First-principles data

Formula; Symmetry; System; Functional; Result
hexagonal CaPt5; P6/mmm; -; WC; DOS within ~0.2 eV of EF 0.597 states/eV per atom
Ni3AuSn2; P6/mmm; on the lattice of Ni3InSn2; DFT (LDA); "DOS within ~0.2 eV of EF 0.603 states/eV per atom; maximum spin magnetic moment on a single atom 0.000 μB"
cubic RuRhGa2; Fm-3m; -; DFT-PBEsol; "DOS within ~0.2 eV of EF 0.287 states/eV per atom; direction-averaged ωp 6.199 eV; ρ × λ (directional average) 10.95 10⁻¹⁶ Ω m²"
hexagonal Ti2Hf3CN4; P-6m2; -; DFT-PBEsol; "DOS within ~0.2 eV of EF 0.749 states/eV per atom; elastic stiffness c11 448.0 GPa; elastic stiffness c12 150.6 GPa; elastic stiffness c13 90.84 GPa; elastic stiffness c33 672.2 GPa; elastic stiffness c44 -14.46 GPa"